crystal & symmetry & system & method & surface formation energy [J/m2] \\
\hline
GeSiO4 & Pc & (010) surface, 14.3 Å film & PBE & 1.37 \\